Simulation summary

According to r2SCAN molecular dynamics, a recoiling As atom in AlAs (F-43m) (bonded to 4 Al, 144-atom cell at 0 K, kicked along [-0.2 -1 -0.57], 29° from pointing at a bonded neighbour, on a line that passes 1.2 Å from the Al atom 2.1 Å ahead, one trajectory after a recoil of 29.7 eV) has a kinetic energy of the primary knock-on atom at 59.87 fs of 3.78 eV, a kinetic energy of the primary knock-on atom at 88.84 fs of 1.47 eV, a kinetic energy of the primary knock-on atom at 135.83 fs of 0.49 eV, a kinetic energy of the primary knock-on atom at 201.09 fs of 0.30 eV, a kinetic energy of the primary knock-on atom at 303.67 fs of 0.72 eV and a kinetic energy of the primary knock-on atom at 452.09 fs of 0.17 eV.

According to r2SCAN molecular dynamics, a recoiling Te atom in Sb2Te3 (tetradymite structure, bonded to 3 Sb, 140-atom cell at 0 K, at r2SCAN+rVV10's lattice, kicked along [0.09 0.91 -1 0.08], 16° from pointing at a bonded neighbour, on a line that passes 0.8 Å from the Sb atom 2.9 Å ahead, one trajectory after a recoil of 17.2 eV) has a kinetic energy of the primary knock-on atom at 880.59 fs of 0.04 eV.

According to r2SCAN molecular dynamics, a recoiling O atom in InGaZnO4 (layered, Ga/Zn-ordered structure, axes b < a < c, bonded to 2 Ga and 2 Zn, 182-atom cell at 0 K, kicked along [0.73 1 0.09], 38° from pointing at a bonded neighbour, on a line that passes 0.5 Å from the O atom 3.2 Å ahead, one trajectory after a recoil of 15.7 eV) (remark: may be off, as a trajectory didn't conserve energy well) has a kinetic energy of the primary knock-on atom at 2.45 fs of 14.61 eV, a kinetic energy of the primary knock-on atom at 4.09 fs of 12.60 eV, a kinetic energy of the primary knock-on atom at 5.77 fs of 10.18 eV, a kinetic energy of the primary knock-on atom at 8.52 fs of 9.11 eV, a kinetic energy of the primary knock-on atom at 12.66 fs of 9.44 eV and a kinetic energy of the primary knock-on atom at 19.04 fs of 5.63 eV.